DFT results

DFT-PBEsol run on PbMg5S2Se4 (space group Cm) finished: mean distance from the Mg site to its 4 nearest neighbours = 2.539 Å
PBE+D3(BJ) run on 3R-moly disulfide, +3.6% [112̄0] uniaxial strain, lateral dimensions fixed finished: lowest optical phonon at the zone centre (negative if imaginary) = 277.9 cm⁻¹
DFT-PBE run on CdMgSSe (space group P3m1), +1.5% biaxial strain parallel to (112̄0) finished: volume = 26.7 Å³/atom
DFT-PBEsol run on Cd₅ZnS₅Se (space group P3m1) finished: energy of formation = -0.62 eV/atom
DFT-PBE run on ZrWS₂ (space group Pmm2), -1% uniaxial deformation along [010] finished: lattice constant a = 3.310 Å, lattice constant b = 3.344 Å, lattice constant c = 5.766 Å, density = 8.826 g/cm³, mean distance to the nearest neighbour = 2.526 Å, shortest distance from S to its first shell of neighbours = 2.492 Å
DFT-PBEsol run on NbCo₃ (space group Pm3̄m), in the unit cell of NbZn₃ finished: elastic Debye temperature = 350.8 K
PET-MAD-S 1.6 (machine-learned potential) run on Ag2Cu3InSn2 (space group Pm) finished: energy of formation = 0.10 eV/atom
DFT-PBEsol run on Ni₄SiGe₃ (space group Cm), -1.6% uniaxial deformation along [100] finished: density of states within about 0.2 eV of the Fermi level = 0.376 states/eV per atom, energy relative to the unstrained cell = 1.767 meV/atom, uniaxial stress, positive in tension = -2.746 GPa